We ran DFT (r2SCAN) on Zn7S3Se4 (Imm2) and found that its lattice parameter along the a axis is 3.922 Å, its length of lattice vector b is 27.50 Å, its unit-cell edge length c is 5.533 Å, its mass per unit volume is 4.840 g cm⁻³, its mean NN distance is 2.379 Å and its shortest bond length from Se to its first coordination sphere is 2.428 Å.
We ran hybrid DFT (HSE06) on C4H7I2NTe2 (Cc) ([001] axis strained uniaxially by +2.4%) and found that its lattice parameter along the a axis is 18.88 Å, its length of lattice vector b is 6.429 Å, its unit-cell edge length c is 13.92 Å, its mass per unit volume is 3.096 g cm⁻³, its mean NN distance is 1.479 Å and its shortest bond length from I to its first coordination sphere is 2.776 Å.
When Ag3TeSe4 (Cmmm) is calculated with DFT (r2SCAN), the lattice parameter along the a axis is 7.928 Å, the length of lattice vector b is 7.933 Å, the unit-cell edge length c is 5.608 Å, the mass per unit volume is 7.223 g cm⁻³, the mean NN distance is 2.804 Å and the shortest bond length from Te to its first coordination sphere is 2.804 Å.
When Ti8C2N3 (C2/m) is calculated with DFT (r2SCAN), the lattice parameter along the a axis is 10.49 Å, the length of lattice vector b is 6.050 Å, the unit-cell edge length c is 5.179 Å, the mass per unit volume is 4.824 g cm⁻³, the mean NN distance is 2.087 Å and the lattice angle β of the conventional cell is 109.9 deg.
When Mg4ZnCdO6 (magnesium zinc cadmium oxide) (C2) ([010] axis strained uniaxially by +1%) is calculated with hybrid DFT (HSE06), the lattice parameter along the a axis is 5.296 Å, the length of lattice vector b is 9.243 Å, the unit-cell edge length c is 5.277 Å, the mass per unit volume is 5.067 g cm⁻³, the mean NN distance is 2.082 Å and the shortest bond length from Cd to its first coordination sphere is 2.261 Å.
We ran DFT (r2SCAN) on InGaSSe (Pmn21) (under biaxial strain of +2% in the (001) plane) and found that its lattice parameter along the a axis is 3.942 Å, its length of lattice vector b is 4.993 Å, its unit-cell edge length c is 10.26 Å, its mass per unit volume is 4.862 g cm⁻³, its mean NN distance is 2.446 Å and its shortest bond length from S to its first coordination sphere is 2.403 Å.
We ran DFT (PBEsol) on MoMn3B4 (molybdenum manganese boride) (Pm) and found that its lattice parameter along the a axis is 4.209 Å, its length of lattice vector b is 2.987 Å, its unit-cell edge length c is 5.540 Å, its mass per unit volume is 7.250 g cm⁻³, its mean NN distance is 1.992 Å and its lattice angle β of the conventional cell is 90.94 deg.
We ran DFT (r2SCAN) on AgCuIn2Se2Te2 (C2) and found that its lattice parameter along the a axis is 8.655 Å, its length of lattice vector b is 12.27 Å, its unit-cell edge length c is 6.155 Å, its mass per unit volume is 5.807 g cm⁻³, its mean NN distance is 2.558 Å and its lattice angle β of the conventional cell is 134.6 deg.
When the Mn-Ni compound MnNi3 (I4/mmm) is calculated with DFT (r2SCAN), the lattice parameter along the a axis is 3.565 Å, the unit-cell edge length c is 14.13 Å, the mass per unit volume is 8.543 g cm⁻³ and the mean NN distance is 2.505 Å.
We ran DFT (PBEsol) on Cs2NaSmCl6 (cesium sodium samarium chloride) (Fm-3m) and found that its lattice parameter along the a axis is 10.75 Å, its mass per unit volume is 3.488 g cm⁻³ and its mean NN distance is 2.892 Å. Measurements on it find a = 10.834 Å (cubic elpasolite, 300 K).
We ran DFT (r2SCAN) on Rb2PdPtO4 (rubidium palladium platinum oxide) (Amm2) (under biaxial strain of -1.2% in the (100) plane) and found that its lattice parameter along the a axis is 6.009 Å, its length of lattice vector b is 4.715 Å, its unit-cell edge length c is 11.90 Å, its mass per unit volume is 5.283 g cm⁻³, its mean NN distance is 2.172 Å and its shortest bond length from O to its first coordination sphere is 1.963 Å.
When BaAs2O6 (C2/c) is calculated with DFT (r2SCAN), the lattice parameter along the a axis is 7.368 Å, the length of lattice vector b is 17.84 Å, the unit-cell edge length c is 4.999 Å, the mass per unit volume is 4.963 g cm⁻³, the mean NN distance is 1.856 Å and the lattice angle β of the conventional cell is 128.7 deg.